Simulation summary

PBEsol run on YCuGa (space group C2/m) finished: wavenumber of the lowest-lying optical phonon at the Brillouin zone centre (negative if imaginary) = 80.91 cm^-1
PET-OMAD-S (machine-learned potential) run on V2MoSi5C8 (space group R3m) finished: wavenumber of the lowest-lying optical phonon at the Brillouin zone centre (negative if imaginary) = 54.64 cm^-1
EAM (force field) run on PdCo2Pt5Ni2 (space group P2/m) finished: wavenumber of the lowest-lying optical phonon at the Brillouin zone centre (negative if imaginary) = 44.79 cm^-1
MACE-MPA-0 (machine-learned potential) run on Ba2LuWO6 (space group P4/mmm) finished: wavenumber of the lowest-lying optical phonon at the Brillouin zone centre (negative if imaginary) = 69.71 cm^-1
PBEsol run on Mo3Rh2Ni (space group P-6m2) finished: wavenumber of the lowest-lying optical phonon at the Brillouin zone centre (negative if imaginary) = 71.29 cm^-1
CHGNet 0.3.0 (machine-learned potential) run on Ca3W2O7 (space group I4/mmm) finished: wavenumber of the lowest-lying optical phonon at the Brillouin zone centre (negative if imaginary) = -189.0 cm^-1
PBEsol run on L10 iron platinum (space group P4/mmm) finished: wavenumber of the lowest-lying optical phonon at the Brillouin zone centre (negative if imaginary) = 167.2 cm^-1
optPBE-vdW run on ZrRuFeSn (space group F-43m) finished: wavenumber of the lowest-lying optical phonon at the Brillouin zone centre (negative if imaginary) = 184.6 cm^-1
PET-OMat-S (machine-learned potential) run on MnFe8Co3Ni4 (space group P4mm) finished: wavenumber of the lowest-lying optical phonon at the Brillouin zone centre (negative if imaginary) = 39.81 cm^-1
MACE-MPA-0 (machine-learned potential) run on magnesium gallate (MgGa2O4) (space group Cmce) finished: wavenumber of the lowest-lying optical phonon at the Brillouin zone centre (negative if imaginary) = 118.8 cm^-1
HSE06 run on Mg5BeSSe5 (space group R3) finished: wavenumber of the lowest-lying optical phonon at the Brillouin zone centre (negative if imaginary) = 66.12 cm^-1
HSE06 run on FePt2Co (space group Pmmm) finished: wavenumber of the lowest-lying optical phonon at the Brillouin zone centre (negative if imaginary) = 66.62 cm^-1
LDA run on Ag4PbBi (space group F-43m) finished: wavenumber of the lowest-lying optical phonon at the Brillouin zone centre (negative if imaginary) = 25.90 cm^-1
PET-OMat-S (machine-learned potential) run on Co3NiCu2 (space group P4mm) finished: wavenumber of the lowest-lying optical phonon at the Brillouin zone centre (negative if imaginary) = 98.94 cm^-1
PBEsol run on LiVRuSi (space group F-43m) finished: wavenumber of the lowest-lying optical phonon at the Brillouin zone centre (negative if imaginary) = 250.3 cm^-1
SevenNet-l3i5 (machine-learned potential) run on Ag2CuSnSe4 (space group I-4) finished: wavenumber of the lowest-lying optical phonon at the Brillouin zone centre (negative if imaginary) = 31.30 cm^-1